With DFT (LDA), we obtain for CdZn2Se3 (space group #156) a V/N of 23.5 Å³ per atom.